DFT results

B4 zinc oxide, substitutional Na on the Zn site (Na_Zn), 1/18 substitution by DD-r2SCANH (remark: doubtful) → total spin moment ms of the cell 0.250 Bohr magnetons, largest atomic spin magnetic moment 0.030 Bohr magnetons
orthorhombic uranium cobalt oxide (UCoO4) (space group Imma), substitutional Cr on the Co site (Cr_Co), 1/4 substitution by DFT-PBEsol → total spin moment ms of the cell 11 Bohr magnetons
K2BaCr2O8 (space group R-3m), V substituting for Cr, 1 in 4 by DFT-PBEsol → total spin moment ms of the cell 0.999 Bohr magnetons, largest atomic spin magnetic moment 0.202 Bohr magnetons
normal spinel magnesium aluminate, substitutional Y on the Mg site (Y_Mg), 1/8 substitution by revM11 (remark: doubtful) → total spin moment ms of the cell 0.000 Bohr magnetons, largest atomic spin magnetic moment 0.000 Bohr magnetons
tetragonal silver indium telluride (AgInTe2) (space group I-42d), substitutional Fe on the In site (Fe_In), 1/10 substitution by mBEEF → total spin moment ms of the cell 5.001 Bohr magnetons, largest atomic spin magnetic moment 3.575 Bohr magnetons
Al7P6As (space group R3m), neutral Al vacancy (site 7 of 7), 56-atom cell by DFT-PBEsol (remark: doubtful: the moment doesn't fit the electron count, so bands are partly filled on this k-mesh) → total spin moment ms of the cell 1.222 Bohr magnetons, largest atomic spin magnetic moment 0.294 Bohr magnetons
ZrSnS3Se (space group Pmn21), neutral Zr interstitial, 24-atom cell by DFT-r2SCAN (remark: doubtful) → total spin moment ms of the cell 0.256 Bohr magnetons, largest atomic spin magnetic moment 0.035 Bohr magnetons
trigonal Fr3TeSe (space group P3), neutral Fr vacancy defect (Vac_Fr) (site 2 of 2), calculated in a cell of 30 atoms by DFT-r2SCAN (remark: doubtful) → total spin moment ms of the cell 0.462 Bohr magnetons, largest atomic spin magnetic moment 0.089 Bohr magnetons
trigonal TiBaAs2O8 (space group P-3), substitutional Cl on the O site (Cl_O) (4-fold site), 1/24 substitution by rVV10 → total spin moment ms of the cell 1 Bohr magnetons, largest atomic spin magnetic moment 0.218 Bohr magnetons
Ba2RuInO6 (space group Fm-3m), Cd substituting for In, 1 in 4 by TM (remark: not the ground state) → total spin moment ms of the cell 11 Bohr magnetons, largest atomic spin magnetic moment 1.919 Bohr magnetons
Y3CuSiSe7 (space group P63), neutral Y vacancy, 24-atom cell by r2SCAN+D3(BJ) (remark: doubtful: the moment doesn't fit the electron count, so bands are partly filled on this k-mesh) → total spin moment ms of the cell 0.874 Bohr magnetons, largest atomic spin magnetic moment 0.254 Bohr magnetons
Bi4Si3O12 (space group I-43d), Mg substituting for Bi, 1 in 8 by r2SCAN+D3(BJ) → total spin moment ms of the cell 1 Bohr magnetons, largest atomic spin magnetic moment 0.050 Bohr magnetons